First-principles data

CrPt9Ag2 (P4/mmm), no spin / DFT-r2SCAN / cell volume per atom 15 A^3/atom
C₈H₆N₂S₆ (No. 14), at 0.5 GPa / rVV10 (remark: without LO-TO splitting) / highest optical phonon frequency at Γ 3079 cm^-1
C₄H₁₂Br₄CuN₂ (No. 15), at 3 GPa / PBEsol+D3(BJ) / highest spin magnetic moment among all atomic sites 0.411 Bohr magnetons
La₂Ir₃RhGe₄ (No. 115), at 10 GPa / DFT-PBEsol / reflectivity at 589 nm 51.56 % / real part of the complex refractive index at 589 nm 2.744 / optical extinction coefficient at a wavelength of 589 nm 2.940 / real part of the complex refractive index at 193 nm 2.208 / optical extinction coefficient at a wavelength of 193 nm 1.963